Computed values

According to PBEsol, the (010) PdAuSn8 surface in C222, orthorhombic (d_slab = 5.8 Å) has a work function φ of 4.2 eV.